Computed values

| Compound | Space group | Case | Method | Remark | Substitution energy [eV] |
|---|---|---|---|---|---|
| Sr3Sc4O9 | R3 | Y substituting for Sr (site 3 of 3), 1 in 6 | TM | doubtful: it includes the strain energy of another functional's geometry | 0.17 |
| ScNi₄As₂ | P4₂/mnm | Zr_Sc, 1 in 4 | HSE06 | doubtful: it includes the strain energy of another functional's geometry | 0.14 |
| PtPd3Al3Si | R3 | Ag substituting for Pt, 1 in 4 | rMS-RPBEl | doubtful: it includes the strain energy of another functional's geometry | 2.23 |
| A15 Mo3Si | Pm-3n | Co substituting for Mo, 1 in 24 | PBEsol | - | 1.10 |
| LiPd₂ | Fd3̄m | Cu_Li, 1 in 8 | AM05 | doubtful: it includes the strain energy of another functional's geometry | 1.58 |
| WAl₅ | P6₃22 | Nb_Al (site 3 of 3), 1 in 30 | HSE06 | doubtful: it includes the strain energy of another functional's geometry | 0.45 |
| ordered InP₀.₂As₀.₆Sb₀.₂ | C2 | Si_As (site 2 of 3), 1 in 9 | SCAN+rVV10 | doubtful: it includes the strain energy of another functional's geometry | 1.59 |
| Pb7S2Se3Te2 | P-1 | Cl substituting for Se (site 1 of 2), 1 in 6 | r2SCAN+rVV10 | - | -0.24 |